{"compound": "BaCo2B2", "space_group": "I4/mmm", "method": "r2SCAN+rVV10", "near-Fermi-level density of states (DOS, window half-width ≈ 0.4 eV) [states/eV per atom]": 0.380}
{"compound": "rhombohedral NaUO4", "space_group": "#166", "method": "GGA-PBEsol", "near-Fermi-level density of states (DOS, window half-width ≈ 0.4 eV) [states/eV per atom]": 0.391}
{"compound": "monoclinic TiSnPt2Se8", "space_group": "#12", "method": "rVV10", "remark": "doubtful: it relaxed to a cell whose proportions differ from the given one's by over 8%", "near-Fermi-level density of states (DOS, window half-width ≈ 0.4 eV) [states/eV per atom]": 0.324}
{"compound": "V3Mo", "space_group": "Fm-3m", "system": "neutral V vacancy (next to 8 V), 32-atom cell", "method": "r²SCAN", "near-Fermi-level density of states (DOS, window half-width ≈ 0.4 eV) [states/eV per atom]": 1.314}
{"compound": "Ca2MgAu4Ga3", "space_group": "P-4m2", "system": "Cu substituting for Au (site 1 of 3), 1 in 16", "method": "r²SCAN", "near-Fermi-level density of states (DOS, window half-width ≈ 0.4 eV) [states/eV per atom]": 0.440}
{"compound": "tetragonal TaRuRh2", "space_group": "#123", "method": "TM", "near-Fermi-level density of states (DOS, window half-width ≈ 0.4 eV) [states/eV per atom]": 0.760}
{"compound": "monoclinic Zr2IrNiGe4", "space_group": "#6", "method": "GGA-PBEsol", "near-Fermi-level density of states (DOS, window half-width ≈ 0.4 eV) [states/eV per atom]": 0.415}
{"compound": "tetragonal BaMgIn3", "space_group": "#107", "system": "neutral C in an interstitial position, 25-site supercell", "method": "GGA-PBEsol", "near-Fermi-level density of states (DOS, window half-width ≈ 0.4 eV) [states/eV per atom]": 0.416}
{"compound": "hexagonal Zr6CoSn2", "space_group": "#189", "system": "neutral Zr vacancy defect (14-fold site), 27-site supercell", "method": "LDA", "near-Fermi-level density of states (DOS, window half-width ≈ 0.4 eV) [states/eV per atom]": 1.059}
{"compound": "monoclinic K4NiO4", "space_group": "#12", "method": "optPBE-vdW", "near-Fermi-level density of states (DOS, window half-width ≈ 0.4 eV) [states/eV per atom]": 0.657, "spin polarization near the Fermi level [%]": -79.86, "largest local spin magnetic moment μ_spin [μ_B]": 0.818}
{"compound": "orthorhombic ScHfZr6", "space_group": "#38", "system": "neutral Hf antisite on the Sc site, 32-site supercell", "method": "r²SCAN", "near-Fermi-level density of states (DOS, window half-width ≈ 0.4 eV) [states/eV per atom]": 0.870}
{"compound": "PdCoO2 delafossite", "method": "rMS-RPBEl", "near-Fermi-level density of states (DOS, window half-width ≈ 0.4 eV) [states/eV per atom]": 0.178}
{"compound": "Ru4FeAl5", "space_group": "P4/mmm", "system": "neutral Ru-on-Al antisite (site 1 of 3), 40-atom cell", "method": "r2SCAN+rVV10", "near-Fermi-level density of states (DOS, window half-width ≈ 0.4 eV) [states/eV per atom]": 0.550, "spin polarization near the Fermi level [%]": -17.73, "M_tot per cell [μ_B]": 12.28, "largest local spin magnetic moment μ_spin [μ_B]": 2.399}
{"compound": "tetragonal TaVMn2Ir2Al2", "space_group": "#115", "system": "neutral Al antisite on the Mn site, 32-site supercell", "method": "GGA-PBEsol", "near-Fermi-level density of states (DOS, window half-width ≈ 0.4 eV) [states/eV per atom]": 0.617}
{"compound": "triclinic Zn2Ga2Al3", "space_group": "#2", "system": "neutral Al vacancy defect (next to 6 Al, 3 Ga and 3 Zn), 28-site supercell", "method": "HSE", "near-Fermi-level density of states (DOS, window half-width ≈ 0.4 eV) [states/eV per atom]": 0.329}
{"compound": "Au7AgIn2Sn2", "space_group": "C2/m", "method": "r²SCAN", "near-Fermi-level density of states (DOS, window half-width ≈ 0.4 eV) [states/eV per atom]": 0.344}